RPBE gives InGaAlP3 (space group Cm) (-4.5% uniaxial strain along [010], other dimensions held) a CBM effective mass of 0.34 mₑ.